Simulation summary

| Formula | Space group | Theory | Result |
|---|---|---|---|
| Mg₂InN | P6₃/mmc | r2SCAN meta-GGA | mean Mg Bader volume 5.9 Å³; mean In Bader volume 34.9 Å³; mean N Bader volume 21.1 Å³ |
| GeI₃Cl | Pmn2₁ | r²SCAN+rVV10 | mean Ge Bader volume 15.1 Å³; mean I Bader volume 51.2 Å³; mean Cl Bader volume 36.5 Å³ |
| SrLaAu₁₀ | Pmmm | r2SCAN meta-GGA | mean Sr Bader volume 19.0 Å³; mean La Bader volume 22.4 Å³; mean Au Bader volume 21.3 Å³ |
| Rb₂RaO₂ | P2₁/c | r²SCAN+rVV10 | mean Rb Bader volume 27.5 Å³; mean Ra Bader volume 31.3 Å³; mean O Bader volume 20.8 Å³ |
| Na₂BePH | P2₁/m | r2SCAN meta-GGA | mean Na Bader volume 9.8 Å³; mean Be Bader volume 2.8 Å³; mean P Bader volume 43.5 Å³; mean H Bader volume 16.1 Å³ |
| Rb₂Y₂ZrS₆ | C2/m | r²SCAN+rVV10 | mean Rb Bader volume 28.0 Å³; mean Y Bader volume 14.3 Å³; mean Zr Bader volume 12.6 Å³; mean S Bader volume 33.0 Å³ |
| PdCu₂Au₆ | C2/m | r2SCAN meta-GGA | mean Pd Bader volume 15.3 Å³; mean Cu Bader volume 11.2 Å³; mean Au Bader volume 17.6 Å³ |
| TaO₂At | Cmcm | r²SCAN+rVV10 | mean Ta Bader volume 10.2 Å³; mean O Bader volume 13.2 Å³; mean At Bader volume 42.4 Å³ |
| K6ZnS4 | P63mc | r²SCAN+rVV10 | mean K Bader volume 21.9 Å³; mean Zn Bader volume 13.5 Å³; mean S Bader volume 38.6 Å³ |
| RbCe₂Se₃ | P6₃/mmc | r²SCAN+rVV10 | mean Rb Bader volume 28.6 Å³; mean Ce Bader volume 22.2 Å³; mean Se Bader volume 37.1 Å³ |
| AgSnSeF | P4/nmm | r2SCAN meta-GGA | mean Ag Bader volume 18.4 Å³; mean Sn Bader volume 20.2 Å³; mean Se Bader volume 26.2 Å³; mean F Bader volume 13.2 Å³ |
| La₅Rh₂ | C2/c | r2SCAN meta-GGA | mean La Bader volume 29.9 Å³; mean Rh Bader volume 31.8 Å³ |
| K₂Ti₃Cl₉ | P1̄ | r²SCAN+U+rVV10 | mean K Bader volume 21.5 Å³; mean Ti Bader volume 12.4 Å³; mean Cl Bader volume 30.6 Å³ |
| Cs2CuCdBr6 | I4/mmm | r²SCAN+U+rVV10 | mean Cs Bader volume 37.4 Å³; mean Cu Bader volume 12.2 Å³; mean Cd Bader volume 17.1 Å³; mean Br Bader volume 35.1 Å³ |
| CaYAgSn | F4̄3m | r2SCAN meta-GGA | mean Ca Bader volume 14.3 Å³; mean Y Bader volume 18.2 Å³; mean Ag Bader volume 30.6 Å³; mean Sn Bader volume 39.5 Å³ |
| PbCl₃ | Pmmn | r²SCAN+rVV10 | mean Pb Bader volume 22.7 Å³; mean Cl Bader volume 28.2 Å³ |
| XeF₃ | P2₁/c | r²SCAN+rVV10 | mean Xe Bader volume 24.8 Å³; mean F Bader volume 15.3 Å³ |
| RbLaP₂S₆ | P2₁/c | r²SCAN+rVV10 | mean Rb Bader volume 27.4 Å³; mean La Bader volume 20.9 Å³; mean P Bader volume 10.6 Å³; mean S Bader volume 29.9 Å³ |
| Mg₆IrZn₁₂ | R3̄ | r2SCAN meta-GGA | mean Mg Bader volume 6.2 Å³; mean Ir Bader volume 29.4 Å³; mean Zn Bader volume 20.4 Å³ |
| RbOCN | Ima2 | r2SCAN meta-GGA | mean Rb Bader volume 26.1 Å³; mean C Bader volume 6.9 Å³; mean O Bader volume 18.6 Å³; mean N Bader volume 21.0 Å³ |
| Sc₂MnPd₅ | Pbam | r2SCAN meta-GGA | mean Sc Bader volume 10.0 Å³; mean Mn Bader volume 12.2 Å³; mean Pd Bader volume 19.0 Å³ |
| Pr2NiZrO6 | P21/c | r²SCAN+U | mean Pr Bader volume 16.8 Å³; mean Ni Bader volume 8.9 Å³; mean Zr Bader volume 9.7 Å³; mean O Bader volume 13.0 Å³ |
| defect chalcopyrite HgGa₂Se₄ | I4̄ | r²SCAN+rVV10 | mean Hg Bader volume 25.8 Å³; mean Ga Bader volume 14.6 Å³; mean Se Bader volume 30.9 Å³ |
| BiNiO₃ | P2₁/m | r²SCAN+U | mean Bi Bader volume 14.8 Å³; mean Ni Bader volume 8.5 Å³; mean O Bader volume 11.5 Å³ |
| Ti₂SbN | P6₃/mmc | r2SCAN meta-GGA | mean Ti Bader volume 9.8 Å³; mean Sb Bader volume 26.0 Å³; mean N Bader volume 12.4 Å³ |
| YAg₃Al₂ | Cmcm | r2SCAN meta-GGA | mean Y Bader volume 17.6 Å³; mean Ag Bader volume 24.9 Å³; mean Al Bader volume 12.0 Å³ |
| BeSnN2 | Pna21 | r2SCAN meta-GGA | mean Be Bader volume 1.6 Å³; mean Sn Bader volume 13.0 Å³; mean N Bader volume 14.6 Å³ |
| V₂MoMn₃B₄ | Amm2 | r2SCAN meta-GGA | mean V Bader volume 8.8 Å³; mean Mo Bader volume 12.6 Å³; mean Mn Bader volume 10.1 Å³; mean B Bader volume 9.2 Å³ |
| Mg2AgGa3 | Pmm2 | r2SCAN meta-GGA | mean Mg Bader volume 6.6 Å³; mean Ag Bader volume 25.4 Å³; mean Ga Bader volume 23.4 Å³ |
| La5Ir2AgIn2 | P4/mbm | r2SCAN meta-GGA | mean La Bader volume 24.6 Å³; mean Ir Bader volume 28.7 Å³; mean Ag Bader volume 32.4 Å³; mean In Bader volume 37.6 Å³ |
| C₁₂H₁₅N₃O₇S | P2₁ | r²SCAN+rVV10 | mean C Bader volume 8.8 Å³; mean H Bader volume 4.0 Å³; mean O Bader volume 17.7 Å³; mean N Bader volume 14.6 Å³; mean S Bader volume 5.1 Å³ |
| Cu13MoSi3S16 | P-43n | r2SCAN meta-GGA | mean Cu Bader volume 13.2 Å³; mean Mo Bader volume 13.4 Å³; mean Si Bader volume 6.1 Å³; mean S Bader volume 23.1 Å³ |